Calculations on a Zn atom (bonded to 5 O; 3.32 Å from the defect) at interstitial H (charge -1; as a hydroxyl; nearest metals In at 2.2 Å, In at 2.5 Å, Zn at 2.5 Å, In at 2.9 Å and Zn at 3.2 Å) in a-In-Zn-O (cation ratio In:Zn = 2:1) with r²SCAN (remark: such values missed their lab check; a learned potential made the glass; it may ionize in a larger cell; metals trap two of the electrons, and in HSE06 such forms are almost never as stable as charge +1) yield a ⁶⁷Zn C_Q of -16.7 MHz and an EFG tensor asymmetry of 0.56.

Calculations on a Ca–Si defect pair (Ca<sub>Al</sub>–Si<sub>Al</sub>) in sapphire (alumina) (charge +1, spin 1/2, about C1 symmetry, nucleus: O with 3 Al at 1.86 to 1.94 Å, 1 O at 2.12 Å and 1 Ca at 2.13 Å, 2.12 Å from the atom with the most spin) with HSE06 yield a ¹⁷O A-tensor eigenvalue of smallest magnitude of 0.23 MHz, an oxygen-17 hyperfine interaction tensor eigenvalue with the middle absolute value of -0.34 MHz, a largest-magnitude principal value of the ¹⁷O hyperfine tensor of -213 MHz and a core spin-polarisation contribution to A<sub>iso</sub>(¹⁷O) of 59.1 MHz.

With HSE06 on r2SCAN+rVV10 geometries, we obtain for layered hexagonal phase of AlN containing lithium at 2.08% and titanium at 4.17% of the cation sites, constrained to stay flat (no applied stress, one SQS realization with cell contents Al<sub>45</sub>Ti<sub>2</sub>LiN<sub>48</sub>) (remark: not checked against measurements) a valence band top measured from that of the wurtzite phase, using anion alignment of 0.44 eV and a CBO with respect to the wurtzite phase (anion-aligned, positive if higher than in wurtzite) of -0.09 eV.

Calculations on an O atom (bonded to 3 In and 1 Ga; 3.51 Å from the defect) at interstitial H (charge -1; as a hydroxyl; nearest metals Ga at 2.5 Å, In at 2.7 Å, Ga at 2.7 Å, In at 2.9 Å and Ga at 3.1 Å) in amorphous multicomponent oxide with In, Ga and Zn cations in a mole ratio of 3:1:1 with LAK on r2SCAN geometries (remark: such values missed their lab check; a learned potential made the glass; it may ionize in a larger cell; metals trap two of the electrons, and in HSE06 such forms are almost never as stable as charge +1; includes a lasting rearrangement of the glass) yield a ¹⁷O C_Q of 3.89 MHz.

Calculations on the band of the Hf-O stretch of OH bonded to two Hf (mixed with the bend of OH bonded to two Hf; the higher in wavenumber of 2 such; one mode per cell) at the reacting site before the step O-HfCl3* + H2O → O-HfCl2(OH)* + HCl (earlier: HfCl4 binds at O-H and loses Cl as HCl) on hydroxylated monoclinic HfO<sub>2</sub>(-111) slab carrying 2.3 bridging and 2.3 terminal OH groups per square nanometer (cell covering 1.3 square nanometres) with r2SCAN+rVV10 (remark: less sure, as it couples to atoms that were held) yield an assigned motion's contribution to the vibrational band of 46 %.

Calculations on B diffusion in the W bulk with r²SCAN (remark: this method missed its lab check) yield a migration barrier of interstitial B of 1.70 eV.

With optB88-vdW//rev-vdW-DF2, we obtain for the reaction Al(N(CH3)2)2(Me-amd)* → Al(N(CH3)2)(Me-amd)* + N(CH3)2* on Al-terminated Ni2Al3(10-11) (Me-amd: N,N'-dimethylacetamidinate) (remark: the same calculation in rev-vdW-DF2 missed its lab check; the barrier may be far too high, as the path may not begin at the reactant's lowest pose) an activation barrier relative to the adsorbed reactant of 0.93 eV and a TS energy vs. gas-phase reactant of -2.40 eV.

Calculations on diffusion of subsurface N toward the stepped Ir(211) surface (N coverage 9.6 atoms/nm² (7 per cell), most weakly bound atom moving from its most stable subsurface site (depth ≤ 2.15 Å) to its most stable surface site, the rest staying adsorbed) with rev-vdW-DF2 + harmonic transition-state theory (remark: not checked against measurements) yield a rate constant at 200 °C expressed as log₁₀(k/s⁻¹) of 8.7, a rate constant at 300 °C expressed as log₁₀(k/s⁻¹) of 9.5 and a rate constant at 400 °C expressed as log₁₀(k/s⁻¹) of 10.1.

Calculations on NiAl (CsCl prototype) with Al replaced by Mn at the Σ5 [001](210) STGB (number of solute atoms per unit GB area = 1.36 nm⁻²) with LDA yield a Mn dopant magnetic moment of 3.21 Bohr magnetons.

With r2SCAN+rVV10, we obtain for a freestanding (100)-oriented tetragonal ZrO<sub>2</sub> (P42/nmc) thin film with a thickness of 8 cation layers (indexed with a = 3.6 Å, b = 3.6 Å, c = 5.2 Å, (2×1) surface cell, unpassivated) (remark: not checked against measurements; it may have no barrier to the lower form; only metastable) an average bond length in cation layer 1 from the surface with the higher vacuum level of 2.058 Å, an average bond length in cation layer 2 from the surface with the higher vacuum level of 2.146 Å, an average bond length in cation layer 3 from the surface with the higher vacuum level of 2.155 Å, an average bond length in cation layer 4 from the surface with the higher vacuum level of 2.155 Å, an average bond length in cation layer 5 from the surface with the higher vacuum level of 2.157 Å and an average bond length in cation layer 6 from the surface with the higher vacuum level of 2.175 Å.

With PBEsol on HSE06 geometries, we obtain for a Li–Sn defect pair (Li<sub>Zn</sub>–Sn<sub>Ga</sub>) in IGZO (P2/m, no. 10) (Ga and Zn ordered in rows, charge +1, spin 1/2, about C1 symmetry, nucleus: Sn with 5 O at 1.96 to 2.08 Å, part of the defect, 4.14 Å from the atom with the most spin) (remark: the isotropic part lacks core polarization) a ¹¹⁹Sn isotropic hyperfine parameter of 10.2 MHz and an anisotropic ¹¹⁹Sn hyperfine coupling constant b (A∥ = a + 2b) of -0.24 MHz.

Calculations on an ordered monolayer of the thiol C2H6S (R-SH → RS* + H*, R = ethyl, H* on a surface anion) on unmodified AlN (10-10) surface (molecular coverage 4.32 nm⁻², 2 per periodic cell) with optB88-vdW on rev-vdW-DF2 geometries (remark: not checked against measurements) yield an average reaction energy per adsorbate (uncoated surface and gas as reference, negative = favourable) of -3.16 eV.